DFT results

Task: estimate the PBEsol result for CoNi3Pt4 (C2/m).
Answer: total magnetic moment per atom 0.67 μ_B/atom

Q: What does PBEsol give for CrGa2O8Te (Cmmm) (keeping the In2CrTeO8 lattice)?
A: The total magnetic moment per atom is 0.17 μ_B/atom.

Task: estimate the PBEsol result for AgCa2CuNiO2S2 (I-4m2).
Answer: total magnetic moment per atom 0.04 μ_B/atom

Q: What does HSE06 give for CoV (Pm-3m)?
A: The total magnetic moment per atom is 1.01 μ_B/atom.

Q: What does PBEsol give for Ba2CaRuSe6 (I4/m)?
A: The total magnetic moment per atom is 0.02 μ_B/atom.

Q: What does HLE17 give for Co2PdPtSn2 (P3m1)?
A: The total magnetic moment per atom is 0.49 μ_B/atom.

Q: What does r²SCAN give for Fe5In (P4/mmm)?
A: The total magnetic moment per atom is 2.16 μ_B/atom.

Task: estimate the PBEsol+SOC result for Co5Fe3 (Cmmm).
Answer: total magnetic moment per atom 2.05 μ_B/atom